[DFT (r2SCAN)] Al2GaO6Y (space group R3): formation energy = -3.1 eV per atom